First-principles data

Q: What does r2SCAN+rVV10 give for the (1 0 0) rock-salt PbSe surface?
A: The VBM depth below vacuum is 4.59 eV.

Task: estimate the LDA against the same mixture relaxed again result for Sc$_6$GeS$_5$ (space group C2/m) (compare: mixture).
Answer: E(compound) − E(competing-phase mixture) in DFT-LDA 9 meV atom⁻¹

Task: estimate the r2SCAN meta-GGA result for Fe$_5$Al (space group C2/m).
Answer: formation energy from the elements -0.10 eV/atom

Task: estimate the r2SCAN meta-GGA result for the (1 1 0) CsCl-type HfCo surface.
Answer: vacuum work function 4.13 eV

Q: What does r2SCAN+U give for Ba$_3$Fe$_3$Ge$_2$NbO$_{14}$ (space group P321)?
A: The bulk modulus B is 88 GPa.

Task: estimate the r2SCAN+U result for a neutral $\mathrm{Vac_{Te}}$ center in FeCrTeO$_6$ (space group P4$_2$nm).
Answer: net magnetic moment of the vacancy supercell relative to the pristine supercell 6 Bohr magnetons

Q: What does r2SCAN+rVV10 give for the (001) surface of SrSnO2 (space group Pmmn)?
A: The semilocal EA is 4.17 eV and the IE (semilocal DFT) is 5.50 eV.

Task: estimate the revTPSS result for MgZr$_3$N (space group Pm$\bar{3}$m).
Answer: total magnetic moment per atom 0.00 μB per atom

Task: estimate the r2SCAN meta-GGA result for the (0001) surface of Zn8GaTi7F48 (space group R-3).
Answer: surface energy γ 0.42 J/m²

Task: estimate the r2SCAN meta-GGA result for the (10$\bar{1}$4) Er$_2$GaAl$_3$ surface (space group R$\bar{3}$m).
Answer: surface energy γ 1.41 J/m²

Task: estimate the r2SCAN+rVV10 result for the (10-2) surface of PdN6O14 (space group P21/c) (remark: perhaps lowered by a distortion).
Answer: surface energy γ 0.19 J/m²

Q: What does G₀W₀@r2SCAN, before the exciton give for NaMgBO$_3$ (space group C2/c)?
A: The computed G₀W₀ quasiparticle gap (excitonic effects neglected) is 7.40 eV.